{"formula": "Ga4N2AsSb", "sg": "P-4m2", "case": "neutral Ga-on-Sb antisite, 32-atom cell", "xc": "HSE06", "remark": "doubtful", "electronic density of states near the Fermi level (within about 0.4 eV) [states/eV per atom]": 0.164}